Within RPBE, the (100) surface plane of alpha-domeykite (copper(I) arsenide) is found to have a DFT-RPBE adsorption energy E_ads of H of -0.17 eV, an energy of adsorption of CH3 (GGA-RPBE) of 1.01 eV and an E_ads(H) − E_ads(CH3) (RPBE) of -1.18 eV. The (001) surface plane of AuMoTa (space group C2/m) (slab: large) was studied in RPBE, where its DFT-RPBE adsorption energy E_ads of H equals 0.24 eV. Within RPBE, the (201) surface of Ti2ReGa5 (space group P4/mmm) is found to have a DFT-RPBE adsorption energy E_ads of H of -0.42 eV. The (01-18) surface plane of Bi2NiY2 (space group R3m) was studied in RPBE (remark: relaxed again to a volume 11% larger than its try's), where its DFT-RPBE adsorption energy E_ads of H equals -0.39 eV. The (010) surface plane of Bi2Rh3Te (space group Cmcm) was studied in RPBE, where its DFT-RPBE adsorption energy E_ads of H equals -0.33 eV. The (10-110) surface of Hf5C4N (space group R-3m) (slab: large) was studied in RPBE, where its DFT-RPBE adsorption energy E_ads of H equals -0.30 eV. Within RPBE, the (100) surface of BiInS2 (space group P21/m) (remark: relaxed again to a volume 10% larger than its try's) is found to have a DFT-RPBE adsorption energy E_ads of H of 0.47 eV. Within RPBE, the (001) surface plane of MoZnTeO6 (space group P21212) is found to have a DFT-RPBE adsorption energy E_ads of H of 0.60 eV. The (112) surface plane of Pt5MgSi (space group P4/mmm) (slab: large) was studied in RPBE, where its DFT-RPBE adsorption energy E_ads of H equals -0.52 eV. Within RPBE, Ga3Ni2 (space group P-3m1) (slab: large) is found to have a DFT-RPBE adsorption energy E_ads of H of -0.01 eV. Within RPBE, the (101) surface of NiGaSi (space group P4/mbm) is found to have a DFT-RPBE adsorption energy E_ads of H of 0.04 eV. Within RPBE, Pd25Cu6TlS14 (space group Pm) (remark: −0.32 eV and −0.06 eV on other faces) is found to have a DFT-RPBE adsorption energy E_ads of H of -0.38 eV. Within RPBE, the (111) surface plane of Au6NiLi (space group Fm-3m) is found to have a DFT-RPBE adsorption energy E_ads of H of 0.02 eV. Within RPBE, the (110) surface plane of Al2Ta3C (space group P4132) is found to have a DFT-RPBE adsorption energy E_ads of H of -1.09 eV. Within RPBE, Al13ScAs14 (space group R3) is found to have a DFT-RPBE adsorption energy E_ads of H of 0.71 eV. The (001) surface plane of Nb3N2 (space group I4/mmm) (slab: large) was studied in RPBE, where its DFT-RPBE adsorption energy E_ads of H equals 0.23 eV, its energy of adsorption of CO (GGA-RPBE) equals -0.63 eV and its E_ads(H) − E_ads(CO) (RPBE) equals 0.86 eV. The (100) surface plane of cubic antiperovskite ZnNi3N (slab: large) was studied in RPBE, where its DFT-RPBE adsorption energy E_ads of H equals -0.35 eV, its energy of adsorption of CH3 (GGA-RPBE) equals 0.83 eV and its E_ads(H) − E_ads(CH3) (RPBE) equals -1.19 eV. Within RPBE, the (010) surface plane of Mo3WN4 (space group Cmc21) (slab: large) is found to have a DFT-RPBE adsorption energy E_ads of H of -0.63 eV, a DFT-RPBE adsorption energy E_ads of N of 0.74 eV and a RPBE adsorption energy difference E_ads(H) − E_ads(N) of -1.36 eV. Within RPBE, the (116) surface plane of In2Zr (space group I41/amd) (slab: large) is found to have a DFT-RPBE adsorption energy E_ads of H of -0.47 eV, a DFT-RPBE adsorption energy E_ads of N of -1.32 eV and a RPBE adsorption energy difference E_ads(H) − E_ads(N) of 0.86 eV. Within RPBE, the (101) surface of MoO2 (space group Pnma) is found to have a DFT-RPBE adsorption energy E_ads of H of -0.29 eV. Within RPBE, the (001) surface plane of Ni12CsN4 (space group P4/mmm) is found to have a DFT-RPBE adsorption energy E_ads of H of -0.02 eV. The (111) surface plane of Co2CaB2 (space group Fddd) (slab: large) was studied in RPBE, where its DFT-RPBE adsorption energy E_ads of H equals -0.74 eV, its DFT-RPBE adsorption energy E_ads of N equals -1.28 eV and its RPBE adsorption energy difference E_ads(H) − E_ads(N) equals 0.54 eV. BiNi2Sb (space group P-6m2) (slab: large) was studied in RPBE, where its DFT-RPBE adsorption energy E_ads of H equals -0.24 eV, its DFT-RPBE adsorption energy E_ads of S equals -0.63 eV and its RPBE adsorption energy difference E_ads(H) − E_ads(S) equals 0.39 eV. Within RPBE, the (0001) surface of Ni3In2Sn (space group P-6m2) is found to have a DFT-RPBE adsorption energy E_ads of H of -0.67 eV, a DFT-RPBE adsorption energy E_ads of Cl of -0.95 eV and a RPBE adsorption energy difference E_ads(H) − E_ads(Cl) of 0.28 eV. The (211) surface plane of Ni7Co (space group Fm-3m) was studied in RPBE, where its DFT-RPBE adsorption energy E_ads of H equals -0.41 eV, its energy of adsorption of OH (GGA-RPBE) equals -0.60 eV and its E_ads(H) − E_ads(OH) (RPBE) equals 0.19 eV. The (0001) surface plane of CoSn-type InNi (slab: large) was studied in RPBE, where its DFT-RPBE adsorption energy E_ads of H equals -0.69 eV, its DFT-RPBE adsorption energy E_ads of Cl equals -0.97 eV and its RPBE adsorption energy difference E_ads(H) − E_ads(Cl) equals 0.28 eV. The (001) surface plane of Pd6CsTe2 (space group P4/mmm) was studied in RPBE (remark: relaxed again to an a axis 13% longer than its try's), where its DFT-RPBE adsorption energy E_ads of H equals 0.03 eV. Within RPBE, the (101) surface of Ag3Cd2ScSn12Te18 (space group P2/m) is found to have a DFT-RPBE adsorption energy E_ads of H of 0.50 eV, an energy of adsorption of CO (GGA-RPBE) of -0.26 eV and an E_ads(H) − E_ads(CO) (RPBE) of 0.76 eV. The (10-10) surface of Ni6SnSb (space group P-6m2) (slab: large) was studied in RPBE, where its DFT-RPBE adsorption energy E_ads of H equals -0.44 eV, its DFT-RPBE adsorption energy E_ads of Cl equals -0.59 eV and its RPBE adsorption energy difference E_ads(H) − E_ads(Cl) equals 0.15 eV. The (10-10) surface of YPaAs2 (space group P63/mmc) was studied in RPBE, where its DFT-RPBE adsorption energy E_ads of H equals -0.55 eV, its energy of adsorption of CO (GGA-RPBE) equals -2.08 eV and its E_ads(H) − E_ads(CO) (RPBE) equals 1.53 eV. The (0001) surface plane of Ru3Co (space group P63/mmc) (slab: large) was studied in RPBE, where its DFT-RPBE adsorption energy E_ads of H equals -0.50 eV. Within RPBE, the (0001) surface of W2NiP4 (space group R-3m) is found to have a DFT-RPBE adsorption energy E_ads of H of -0.63 eV.